DFT results

We ran r2SCAN on a Ga atom (bonded to 4 O; 3.21 Å from the defect) at an O vacancy holding one H (charge -1; as H on metal; the missing O was bonded to 2 In and 1 Ga; nearest metals Ga at 1.7 Å, In at 2.6 Å, Ga at 3.2 Å, Zn at 3.3 Å and In at 3.5 Å) in amorphous InGaZnO4 of low density (4.75 g/cm³) (remark: not checked against measurements; a learned potential made the glass; it may ionize in a larger cell; metals trap two of the electrons, and in HSE06 such forms are almost never as stable as charge +1; without the cell's charged background, about 0.2 eV higher per unit of positive charge; with the core hole its sign may differ) and found that its initial-state gallium 1s core-electron binding energy minus its mean value in the film without defects is -0.64 eV and its defect-induced initial-state shift in the Ga 1s binding energy of the same atom is -0.42 eV.